{"formula": "Ag2F5", "sg": "#2", "xc": "r2SCAN meta-GGA", "decomposition energy per F2 released [eV per molecule]": 1.60, "mass loss as F2 in the first decomposition step [%]": 6.1}
{"formula": "Ag3F12Mg4", "sg": "#204", "xc": "r2SCAN meta-GGA", "decomposition energy per F2 released [eV per molecule]": 3.26, "mass loss as F2 in the first decomposition step [%]": 2.9}
{"formula": "AgCaF5", "sg": "#2", "xc": "r2SCAN meta-GGA", "remark": "the crystal is unstable", "decomposition energy per F2 released [eV per molecule]": 0.55}
{"formula": "CrF4Sr", "sg": "#140", "xc": "r2SCAN+U", "decomposition energy per F2 released [eV per molecule]": 8.23, "mass loss as F2 in the first decomposition step [%]": 17.6}
{"formula": "Ag2F3", "sg": "R-3c", "xc": "r2SCAN meta-GGA", "decomposition energy per F2 released [eV per molecule]": 3.31, "mass loss as F2 in the first decomposition step [%]": 2.3}